DFT results

ZrSiO4 in Pmmm, #47 was studied in GGA-PBEsol, where its E_f equals -2.85 eV per atom. In experiments on ZrSiO4 (zircon, I41/amd), the formation enthalpy is -2033.4 kJ/mol, or -3.5125 eV/atom (298 K).

CoPd3 in I4/mmm, #139 was studied in PBEsol+DMFT, where its long-time d-shell moment in the paramagnet (maximum over sites) equals 1.909 Bohr magnetons and its largest unscreened (instantaneous) d-shell local moment equals 2.006 Bohr magnetons.

Al3In3P2N3Sb in Pmm2, #25 was studied in OFR2, where its calculated Eg equals 0.00 eV.

Within r²SCAN, In3Ga5Sb5As3 in Pmm2, #25 is found to have an E_f of -0.27 eV per atom.